Computed values

[vdW-DF-C09] ZrIr2 (space group Cmmm), lattice parameters set to TiIr2 values: density of states within about 0.2 eV of the Fermi energy = 0.527 states/eV per atom
[HSE06 hybrid DFT] GaB2NAs2 (space group P3m1): unit-cell edge length a = 3.319 Å, length of lattice vector c = 8.189 Å, density ρ = 5.426 g/cc, mean NN distance = 1.880 Å, shortest N nearest-neighbour distance = 1.562 Å, distance from N to its farthest first-shell neighbor = 1.562 Å
[DFT (PBEsol)] cadmium diarsenide (space group I4122): elastic stiffness constant C44 = 31.63 GPa, Voigt-Reuss-Hill Poisson ratio ν_VRH = 0.305
[DFT-LDA] Pt5Au (space group P4/mmm): mean atomic volume = 15.1 Å³/atom
[r2SCAN meta-GGA] Cd2Zn5Te7 (space group R3m): lowest zone-centre optic mode frequency (negative when imaginary) = 20.06 cm^-1, mean phonon thermal conductivity κph at a temperature of 300 K = 5.365 W m⁻¹ K⁻¹, κL (⊥ c, 300 K) = 6.107 W m⁻¹ K⁻¹, c-axis lattice thermal conductivity at 300 K = 3.879 W m⁻¹ K⁻¹, Tr(κL)/3 at 300 K with zero isotopic mass variance = 5.509 W m⁻¹ K⁻¹
[PET-OMAD-S (machine-learned potential)] CaMg2H6 (space group P4/mmm): formation energy from the elements = -0.34 eV atom⁻¹
[MACE-MPA-0 (machine-learned potential)] La2Co2NiPtAs4 (space group C222): formation energy from the elements = -0.78 eV atom⁻¹
[DFT (PBEsol)] Cu3In4 (space group Cmmm) (remark: without LO-TO splitting): top zone-centre optical mode = 176 cm^-1
[HSE12s+SOC] Hf2SiO (space group P63/mmc): calculated band gap = 0.00 eV
[DFT (PBEsol)] VIrGa (space group P-62m): compression modulus = 234 GPa
[HSE06 hybrid DFT] AlBSb2 (space group P-4m2) (remark: without LO-TO splitting): top zone-centre optical mode = 552 cm^-1
[HSE06 hybrid DFT] SnGe4Si (space group Imm2), external pressure of 4.5 GPa: distance from Sn to its farthest first-shell neighbor = 2.556 Å, relative volume change = -5.542 %